Computed values

With PET-OMAD-S+D3(BJ) (machine-learned potential), we obtain for ordered K2S0.5Se0.5 [R-3m] a bulk modulus of 22 GPa.
Calculations on ScTiSnN [P-3m1] with DFT (PBEsol) yield a bulk modulus of 133 GPa.
With PET-OMat-S (machine-learned potential), we obtain for BaAs2 [C2/c] a bulk modulus of 36 GPa.
Calculations on Ti3InO [Cmmm] with DFT (PBEsol) yield a bulk modulus of 138 GPa.
With PBEsol+D3, we obtain for Zn2SeCl2 [P-3m1] a bulk modulus of 40 GPa.
Calculations on YCoSn2 [Cmcm] with MACE-MPA-0 (machine-learned potential) yield a bulk modulus of 90 GPa.
With PET-MAD-S 1.6 (machine-learned potential), we obtain for Sr6Cu2AuBi3 [Immm] a bulk modulus of 30 GPa.
With DFT (PBEsol), we obtain for TiNbRuAl5 [P4/mmm] a bulk modulus of 142 GPa.
Calculations on ordered Sr2.5Ca0.5Ag2In [C2/m] with PET-OMat-S (machine-learned potential) yield a bulk modulus of 29 GPa.
With SevenNet-0 (machine-learned potential), we obtain for WPt5 [P-62m] a bulk modulus of 267 GPa.
With DFT (PBEsol), we obtain for Au2AgZn [P4/mmm] a bulk modulus of 144 GPa.
Calculations on KAlS2 [C2/c] with PET-OMAD-S (machine-learned potential) yield a bulk modulus of 17 GPa.